Calculated properties

vdW-DF gives a neutral copper-site vacancy (10-fold site) in Ca2LaCu4Ga2 intermetallic [C2/m, No. 12] (27-site supercell, all Δμ = 0 relative to the elemental phases) (remark: doubtful: it includes the strain energy of another functional's geometry) a defect formation enthalpy ΔHf of 0.3 eV. DFT-LDA gives a neutral nitrogen-site vacancy (site 2 of 5) in GaAl7N8 (gallium aluminum nitride) [Fmm2, No. 42] (64-site supercell, all Δμ = 0 relative to the elemental phases) (remark: doubtful: it includes the strain energy of another functional's geometry) a defect formation enthalpy ΔHf of 5.2 eV. DD-r²SCANH gives Sb substituting for Te in Cd2HgS2Te [I-4m2] (1 in 5) a total spin moment per cell of 3 Bohr magnetons and a largest atomic spin magnetic moment of 0.591 Bohr magnetons. PET-OMAD-S (machine-learned potential) gives the (11-20) surface of MgTi2C [R3m] (4.6 Å film) a surface energy of 2.1 J m-2. r2SCAN meta-GGA predicts that a (11-20) slab of Al3InAs2Sb2 [R3m, No. 160] (slab thickness = 6.4 Å) has an electron affinity of 4.8 eV. HISS gives CrNa3SiCO7 [P2_1/m, No. 11] a magnetization M of 0.2 Bohr magnetons per atom. r²SCAN+D3(BJ)-ATM predicts that a sulfur dopant on an oxygen site (next to 6 Cd) in Cd4HgO5 (cadmium mercury oxide) [C2/m, No. 12] (1 out of 15) has a substitutional energy of 1.6 eV. WC predicts that MoBiF6 (molybdenum bismuth fluoride) [R-3, No. 148] has a magnetization M of 0.4 Bohr magnetons per atom. r2SCAN meta-GGA gives a (010) slab of alpha-PbO2-type MgF2 (slab thickness = 8.3 Å) a surface energy of 0.9 J m-2. DFT-LDA predicts that a (100) slab of Nb2W2Mo3 intermetallic [C2/m, No. 12] (slab thickness = 14.9 Å) (remark: doubtful: it includes the strain energy of another functional's geometry) has a surface energy of 3.5 J m-2. r2SCAN meta-GGA gives a tungsten dopant on a bismuth site in MgBi2O6 (magnesium bismuth oxide) [P4_2/mnm, No. 136] (1 out of 8) a length of lattice vector a of 4.828 angstrom, a unit cell dimension c of 9.747 angstrom, an average of the 6 shortest interatomic distances from the doping site of 1.937 angstrom and a change in cell volume per atom of -0.745 %. vdW-DF3-opt2 predicts that a (001) slab of Hf2NiC (hafnium nickel carbide) [Cmcm, No. 63] (slab thickness = 10.1 Å) (remark: doubtful: it includes the strain energy of another functional's geometry) has a surface energy of 2.8 J m-2. DFT (PBEsol) predicts that Ti4Bi3Sb (titanium bismuth antimonide) [R3, No. 146] has an average volume per atom of 20 Å3/atom. PET-OMat-S (machine-learned potential) predicts that a (101) slab of FeZn intermetallic [P4/mmm, No. 123] (slab thickness = 10.5 Å) has a surface energy of 1.5 J m-2. HSE06 hybrid DFT gives a neutral niobium-on-ruthenium antisite (site 1 of 2) in Nb5Ru3 intermetallic [P4/mmm, No. 123] (32 atoms per supercell) an average DOS within approximately ±0.4 eV of the Fermi level of 0.726 states/eV per atom. r2SCAN meta-GGA predicts that the (001) surface of Ti6C2O [P42/mnm] (9.2 Å film) has a vacuum work function of 3.1 eV.